First-principles data

With optB86b-vdW, we obtain for MgHf2Rh in P4mm (at 6 GPa) a volume per atom of 17.9 Å³/atom.

Calculations on orthorhombic In4GaP4As in Imm2 (lattice fixed to that of In4GaP4Sb) with HSE yield a calculated Eg (direct) of 0.942 eV.

With GGA-PBEsol, we obtain for tetragonal MoZn2Ga in P4/mmm a volume per atom of 14.1 Å³/atom.

With GGA-PBEsol, we obtain for Be2CuGaTe4 in I-42m a heat of formation of -0.27 eV per atom.